First-principles data

Task: estimate the HSE06 on r²SCAN+rVV10 geometries result for layered hexagonal (held flat) AlN with Mg on 12.5% of the cation sites and Zr on 12.5% of the cation sites, with the dopants filling whole columns along c (stress-free, Al36Mg6Zr6N48 cell) (remark: not checked against measurements).
Answer: energy relative to the wurtzite phase 149.5 meV per formula unit

Q: What does r²SCAN+rVV10 on rescaled rev-vdW-DF2 geometries give for subsurface hydrogen occupying an interstitial position in Mo(111) (the most weakly bound atom of an adsorbed layer of 15.5 H atoms/nm² (8 per cell), with the others left on the surface, most stable site 2.15 to 4.3 Å deep) (remark: the same calculation in rev-vdW-DF2 missed its lab check on pure metals)?
A: The energy relative to H on the surface is 0.84 eV.